Calculated properties

PBE run on C11b WSi2, (110) surface, 4.6 Å slab finished: mean density of states in a window of roughly ±0.2 eV centred on E_F = 0.747 states/eV per atom
WC run on niobium vanadium nitride NbVN2 (P3m1) finished: mean density of states in a window of roughly ±0.2 eV centred on E_F = 0.514 states/eV per atom, average Fermi velocity = 2.784 10⁵ m/s